Calculated properties

Compound & Case & Theory & Remark & net Ru loading per cycle at T = 400 °C [atoms/nm²] \\
\hline
Ru thermal ALD process [RuCl2(CO)3]2/N2H4 on Ru(0001) & doses: 10 Pa for 2 s then 100 Pa for 10 s, with 5 s purges & a mean-field microkinetic model on RPBE//rev-vdW-DF2 (worse than guessing on published processes) & this model missed its lab check; depends on steps whose barriers are unknown; the model has no sink for the precursor's carbon, so any that stays limits growth; unlimited, CVD-like growth from an endless supply of gas & 2.9 \\